First-principles data

r2SCAN+SOC gives Cu at the Zn position (3-fold site) in Zn3RhCa3 (P-1, #2) (1 in every 12 substituted) (remark: doubtful: it includes the strain energy of another functional's geometry) a ΔE_sub of 0.74 eV.
LDA gives the (110) surface of Cu2HgSiSe2Te2 (Fmm2) (5.9 Å film) (remark: doubtful: it includes the strain energy of another functional's geometry) a surface energy of 0.52 J/m^2.